crystal	space group	case	functional	remark	¹⁷O isotropic hyperfine coupling constant [MHz]	anisotropic ¹⁷O hyperfine coupling constant b (A∥ = a + 2b) [MHz]	electric quadrupole interaction constant eQV_zz/h of O-17 [MHz]	asymmetry of the EFG tensor	net unpaired spin inside the atomic Voronoi polyhedron [electrons]	l = 0 projected spin population in the atom's PAW sphere [electrons]
monoclinic ZrO2	P2_1/c, no. 14	complex of carbon at the oxygen position and nitrogen at the oxygen position, charge 0, spin 1/2, on the O site with 4 Zr at a mean 2.21 Å and the O site with 3 Zr at a mean 2.09 Å, about C1 symmetry, nucleus: O with 3 Zr at 2.06 to 2.14 Å, 4.95 Å from the atom with the most spin	HSE	this charge is never the stable one	-10.7	-1.56	-0.94	0.28	0.010	0.001